DFT results

## tetragonal La4CuZn (110) [P4/mmm, no. 123], 5.2 Å film
WC results
density of states within about 0.2 eV of the Fermi energy: 1.406 states/eV per atom

## triclinic Zr3Ge [P1, no. 1], neutral Zr_i, 32-atom cell
TASK results
density of states within about 0.4 eV of the Fermi energy: 0.755 states/eV per atom

## Ni7Sn [Fm-3m], Mn substituting for Ni (next to 12 Ni), 1 in 28
PBEsol results
density of states within about 0.4 eV of the Fermi energy: 1.356 states/eV per atom
spin polarization around the Fermi energy: -24.53 %
max. atomic spin moment ms: 3.112 Bohr magnetons

## KAg3ZrSeS3 [R3m]
r²SCAN results
mass per unit volume: 4.281 g/cc
mean nearest-neighbour distance: 2.570 Å
unit cell dimension a: 9.187 Å
cell length c: 10.01 Å
mean bond length at the Se site for 5-fold coordination: 2.800 Å
mean bond length at the S site for 5-fold coordination: 2.666 Å

## orthorhombic chromium diarsenide (010) [Cmc21, no. 36], 5.7 Å film
BLYP+U results
net spin moment: 1.06 μ_B/atom

## hexagonal Ti2RhPdGa2 [P-6m2, no. 187]
PBEsol results
density of states within about 0.4 eV of the Fermi energy: 0.577 states/eV per atom

## hexagonal Ca5Bi3O12 [P-62m, no. 189], neutral V_Ca (9-fold site), 40-atom cell
WC results
density of states within about 0.4 eV of the Fermi energy: 0.045 states/eV per atom

## orthorhombic Ba2In (100) [Pnma, no. 62], 11.7 Å film
PBEsol results
density of states within about 0.2 eV of the Fermi energy: 1.003 states/eV per atom

## cubic copper aluminate [Fd-3m, no. 227], neutral V_O, 28-atom cell, from the pure elements
N12 results
remark: doubtful: it includes the strain energy of another functional's geometry
energy of formation: 2.70 eV

## monoclinic Zr5GaSn2 [C2/c, no. 15], neutral V_Zr (6-fold site), 32-atom cell
r²SCAN+SOC results
density of states within about 0.4 eV of the Fermi energy: 0.957 states/eV per atom

## chalcopyrite copper indium sulfide [I-42d, no. 122], Ta_Cu, 1 in 8
r²SCAN+D3(BJ) results
remark: doubtful: the moment doesn't fit the electron count, so bands are partly filled on this k-mesh
net spin magnetic moment per cell: 1.037 Bohr magnetons
max. atomic spin moment ms: 0.593 Bohr magnetons

## In4Ga4Se7Te [Pm], Pb substituting for In (site 1 of 4), 1 in 8
r²SCAN+D3(BJ) results
remark: doubtful
net spin magnetic moment per cell: 0.185 Bohr magnetons
max. atomic spin moment ms: 0.033 Bohr magnetons

## monoclinic In7As2Sb5 [C2/m, no. 12]
PBEsol results
remark: doubtful: it relaxed to a cell whose proportions differ from the given one's by over 8%
density of states within about 0.4 eV of the Fermi energy: 0.522 states/eV per atom

## 9M-barium iridate, Sn_Ir (site 2 of 4), 1 in 6
PBEsol results
density of states within about 0.4 eV of the Fermi energy: 0.446 states/eV per atom
spin polarization around the Fermi energy: -9.91 %
net spin magnetic moment per cell: 2.181 Bohr magnetons
max. atomic spin moment ms: 0.282 Bohr magnetons

## cubic Mg3CdTa4Cu16 [P-43m, no. 215]
PBEsol results
density of states within about 0.4 eV of the Fermi energy: 0.668 states/eV per atom
formation energy referenced to the F-43m phases of MgTaCu4 and CdTaCu4: -2.717 meV/atom

## rhombohedral CaMgP2Se6 [R3, no. 146], two-dimensional crystal, 4 layers
rVV10 results
cleavage energy: 0.33 J m⁻²